DFT results

Task: estimate the HSE06 hybrid DFT result for the Sr_{La}–V_{O} center in hexagonal La2O3 (charge 0, spin 1/2, on the O site with 6 La at a mean 2.73 Å, about Cs symmetry, nucleus: La with 6 O at 2.30 to 2.71 Å, 4.12 Å from the atom with the most spin, mean of 2 alike) (remark: the isotropic part lacks core polarization).
Answer: principal ¹³⁹La hyperfine coupling of smallest magnitude 102 MHz, principal ¹³⁹La hyperfine coupling of second-largest magnitude 103 MHz and eigenvalue of the ¹³⁹La hyperfine interaction tensor with the largest absolute value 165 MHz

Task: estimate the r²SCAN+rVV10 result for the band of the bend of OH bonded to C and Hf (the lower in wavenumber of 2 such; one mode per cell) at the reacting site after the step O-HfCl3* + glycol → O-HfCl2(OCH2CH2OH)* + HCl (earlier: HfCl4 binds at O-H and loses Cl as HCl) on OH-terminated α-cristobalite SiO2(101) with 4.9 single Si-OH groups per nm² (cell area 1.6 nm²) (remark: the product may have lower forms; less sure, as it couples to atoms that were held).
Answer: contribution of the assigned motion to the band 64 %

Q: What does r²SCAN+rVV10 give for the reaction Si-O + HCl → Si-Cl + H-O of one molecule with one Si-O bond in amorphous SiOₓ with x = 1.75 (modelled as Si40O70) (at one 1.65 Å bond picked for a low transition state, with the attacked Si bonded to 3 O and 1 Si, and the leaving O to 2 Si at an angle of 135° to the bond, with the molecule beside it, before it reacts) (remark: the glass is a bond-switching model)?
A: The Bader charge on Si at the site of attack is 2.44 e, the QTAIM charge of the leaving O atom is -1.64 e, the Bader charge of the chlorine from the molecule is -0.38 e and the AIM charge on the hydrogen atom being transferred is 0.37 e.

Task: estimate the r²SCAN+rVV10 result for Mg-substituted rocksalt CaO (1 Mg_Ca per 16-f.u. cell) (stress-free, space group Im-3m) (remark: not checked against measurements).
Answer: fraction of O character at the top of the valence band 0.99 and Ca character of the CBM 0.97

Task: estimate the r²SCAN on r²SCAN+rVV10 geometries result for an O atom (in Cl4MoO; bonded to Mo, and to Ta of the surface) of reacted MoOCl4 (split into Cl4Mo (on N and Ta) and O (on Ta)) on distorted form of the adsorbate-free c-TaN(100) surface (coverage 0.65 × 10¹⁴ cm⁻²) (remark: the thin slab distorts; the surface is metastable, as it has a lower form; other products may be lower).
Answer: Bader charge on O in the ground state -1.01 e, final-state Bader charge of O, including the core-hole charge -0.68 e and extra electrons in the adsorbate's Bader volumes with the core hole relative to the ground state (overestimate of charge transfer) 0.80

Q: What does r2SCAN meta-GGA give for P21/c HfO2 with S substituting for 3.12% of the anions (fully relaxed Hf32O62S2 supercell) (remark: not checked against measurements)?
A: The shortest edge length of the pseudo-cubic unit cell is 5.132 Å, the intermediate pseudo-cubic cell parameter is 5.242 Å and the max(a_pc, b_pc, c_pc) is 5.251 Å.

Task: estimate the GGA-PBEsol result for the band of the scissor of NH2 bonded to two Si (one mode per cell) at the reacting site before the step N-MoF5* + NH3 → N-MoF4(NH2)* + HF (earlier: MoF6 binds at N-H and loses F as HF; one surface proton had also moved) on β-Si3N4(0001) with 6.0 NH2 and 6.0 NH per nm² (1.5 nm² cell) (remark: not checked against measurements; rough, from few k-points).
Answer: IR intensity per cell summed over both in-plane directions 98 km/mol

Task: estimate the ωB97M-V//ωB97X-D3(BJ) result for the gas-phase formation of MoOCl2F2 and HCl from MoOCl3F and HF by protonolysis.
Answer: Eckart transmission coefficient for the highest-energy transition state at 100 °C 1.2, Eckart transmission coefficient for the highest-energy transition state at 200 °C 1.1, Eckart transmission coefficient for the highest-energy transition state at 300 °C 1.1 and Eckart transmission coefficient for the highest-energy transition state at 400 °C 1.1

Q: What does B3LYP-D4/C-PCM with no outer waters give for [Sc(C2HO4)(H2O)5]²⁺(aq) (distorted pentagonal bipyramidal, singlet, ligand bound by 2 carboxyl O, protonated at carboxyl O; ligand, in any protonation state: oxalate)?
A: The largest harmonic vibrational wave number ν̃ is 3836 cm⁻¹.

Q: What does B3LYP-D4/C-PCM give for the wet-etch step in which water cleaves the Ti-O bond of TiF3-OSi(OH)3 (cluster model of Ti silicate) (extra explicit H2O: 3, medium: pure water, reaction: hydrolysis) (remark: this method missed its lab check; rough, as its top isn't a saddle; the metal has fewer neighbors than in many solids, so may react far more easily than its film; the metal may hold too few waters; ωB97M-V's barriers on metals are below measured ones; forms with a further bridge, which can be much lower, were left out)?
A: The Gibbs free energy rise ΔG (25 °C, between the two barrier-defining points of ωB97M-V) is 37.8 kJ mol⁻¹.

Task: estimate the PBEsol ΔSCF on r²SCAN+rVV10 geometries result for a Br atom (bonded to 3 Pd of the surface) of reacted HBr (split into Br (on Pd) and H (on Pd)) on adsorbate-free Pd (111) facet (coverage 0.95 × 10¹⁴ cm⁻²) (remark: not checked against measurements; other products may be lower).
Answer: Br 3d5/2 BE shift (after adding the work function of the surface without adsorbates, reference: Br attached to H in HBr vapor) -3.28 eV

Q: What does rev-vdW-DF2//r²SCAN+rVV10 give for the reaction SiH2Cl* → SiHCl* + H* (decomposition of an adsorbed fragment; the group's H moves to a surface Si atom that is three or more bonds from its site, and its Si atom bonds to a surface Ge atom that is two bonds from its site) at the two atoms of one dimer (Si-SiH2Cl and Si-Cl) on otherwise clean Si(001)-2×1 with one Ge atom occupying the closest equivalent top site that is not bonded to the site (2.36 nm² surface cell) (remark: r2SCAN+rVV10 missed its lab check on barriers; a bare dimer is flat rather than buckled in some state; a spin crossing wasn't calculated; a structure isn't fully relaxed; the reference surface relaxed to a lower form)?
A: The activation energy barrier (E_a) is 1.12 eV.

Q: What does RPBE//rev-vdW-DF2 give for the reaction 4 Ru(Me-amd)2(CO)2(g) + 3 SiCl4(g) + 10 H2(g) → Ru4Si3(s) + 8 CH3NCCH2(g) + 4 C2H4(g) + 8 CO(g) + 12 HCl(g) + 8 NH3(g) (Me-amd: N,N'-dimethylacetamidinate) (remark: this method missed its lab check, putting depositions too far uphill)?
A: The electronic energy change of the reaction, ΔE is 18.09 eV, the reaction free energy at 200 °C with each gas at 1 bar is -0.61 eV, the reaction free energy at 300 °C with each gas at 1 bar is -4.28 eV and the reaction free energy at 400 °C with each gas at 1 bar is -7.92 eV.

Q: What does r²SCAN+rVV10 give for a free-standing wurtzite (P6_3mc) AlN(0001) slab with 6 cation layers (2×2 slab, Cl⁻ on the positive side and H⁺ on the negative side, each at a coverage of 3 per 33 Å²) (remark: not checked against measurements; the bare film is only metastable)?
A: The reaction energy relative to the bare film per pair of charges added to the surfaces, with uptake of HCl (negative if favorable) is -5.356 eV.

Q: What does HSE06 hybrid DFT give for Co on Si's site in Si2CN4 [Aea2]?
A: The Co–N nearest-neighbour bond length for charge -2 is 1.91 Å and the cobalt displacement from the lattice site in the -2 charge state is 0.21 Å.

Task: estimate the r2SCAN meta-GGA result for the Si_{Ge}–Si_{Ge} center in α-quartz GeO2 (charge 0, C1 symmetry, local vibrational mode: the highest of 16).
Answer: squared amplitude of the normalised mass-weighted eigenvector on one O atom at a distance of 1.62 Å from the defect Si 0.74, mode kinetic energy fraction on the second of the defect's two Si atoms 0.10, proportion of the vibrational mode's kinetic energy carried by one atom of the defect's silicon pair 0.07 and squared amplitude of the normalised mass-weighted eigenvector on one O atom at a distance of 1.63 Å from the defect Si 0.03

Task: estimate the r²SCAN ΔSCF on r²SCAN+rVV10 geometries result for a C atom (bonded to 3 C, and to Mo of the surface) of intact adsorbed Pt(MeCp)Me3 on bare Mo(110) (coverage 0.89 per nm²) (remark: its lab check passed, but had no case like this; partly dissociated, with a bond stretched by over 18%).
Answer: BE(C 1s) relative to the Fermi edge with single-line experimental calibration 284.69 eV

Q: What does GGA-PBEsol give for an SnS-type monolayer of SnSiSSe (Si and Se above, Sn and S below) (in a form with the polar displacement along the diagonal, on its own relaxed lattice) (remark: not checked against measurements)?
A: The total energy with respect to the polar structure is 14.26 meV per 4-atom cell.

Task: estimate the PBEsol on HSE06 geometries result for the F_{O}–F_{i} center in baddeleyite (ZrO2) (charge -1, spin 1/2, on the O site with 3 Zr at a mean 2.09 Å, about C1 symmetry, nucleus: Zr with 7 O at 2.05 to 2.21 Å, 4.08 Å from the atom with the most spin) (remark: not checked against measurements).
Answer: quadrupolar coupling constant of ⁹¹Zr -22.7 MHz

Q: What does r2SCAN meta-GGA give for an O atom (bonded to 2 In and 1 Ga; 2.72 Å from the defect) at an O vacancy (charge 0; the missing O was bonded to 2 In, 1 Ga and 1 Zn; nearest metals Zn at 1.4 Å, In at 1.8 Å, In at 2.3 Å, Ga at 2.7 Å and Ga at 3.8 Å) in a-InGaZnO (In:Ga:Zn = 2:3:1) (remark: such values missed their lab check; a learned potential made the glass)?
A: The ¹⁷O QCC (C_Q) is 3.98 MHz and the asymmetry parameter η of the electric field gradient tensor is 0.20.

Q: What does LDA + Landauer transport give for Co substituting for Al at the Σ5 (210)[001] symmetric tilt grain boundary in CsCl-type RuAl (2.51 solute atoms per nm²) (remark: the same calculation in r2SCAN missed its lab check on pure metals' clean boundaries; the functionals differ widely on the added resistance; what a magnetic solute adds depends strongly on the functional; the functionals differ on the solute's moment; may not be converged)?
A: The spin-up specific resistance is 3.55 fΩ m² and the spin-down RA product is 3.35 fΩ m².

Task: estimate the r²SCAN ΔSCF on r²SCAN+rVV10 geometries result for a surface Ni atom (bonded to 4 Si, and to N of the adsorbate; 0.4 Å above the adsorbate-free surface's top heavy atom) beside intact adsorbed Ta(NMe2)5 on pristine (010) facet of Pnma NiSi (smallest lattice constant b) (coverage 0.44 × 10¹⁴ cm⁻²) (remark: its lab check passed, but had no case like this; the thin slab distorts; the surface is metastable, as it has a lower form; its calibration, in a metal, may not carry over; at best metastable, as a reacted form is lower).
Answer: BE(Ni 2p3/2) relative to the Fermi edge with single-line experimental calibration 852.94 eV

Task: estimate the DFT-LDA result for tetragonal (P42/nmc) Hf0.25Zr0.75O2 with Ba on 6.25% of the cation sites and compensating vacancies on 3.12% of the O sites (stress-free, one quasi-random Zr23Hf7Ba2O62 cell) (remark: the same calculation in r2SCAN+rVV10 missed its lab check; the tetragonal cell is distorted, and is tetragonal only on average).
Answer: relative energy with respect to the ferroelectric Pca2_1 phase -11.8 meV per formula unit

Task: estimate the r²SCAN-D4/SMD//B3LYP-D4 result for H3PO4 attack on a Sn(OH)3-OSn(OH)3 cluster representing SnO2 with Sn–O bond rupture in aqueous medium (2 added explicit waters, c(etchant) = 1 mol/L, via initial addition of the new group to the metal) (remark: this method missed its lab check; no saddle was found, so a constrained structure stands in for it; includes the metal's uptake of water; the metal may hold too few waters; forms with a further bridge, which can be much lower, were left out).
Answer: ΔG of TS2 vs. separated reactants (Sn–O formation, 25 °C) -108.6 kJ mol⁻¹ and G(TS3, Sn-O breaking) − ΣG(isolated reactants) at 25 °C -75.2 kJ mol⁻¹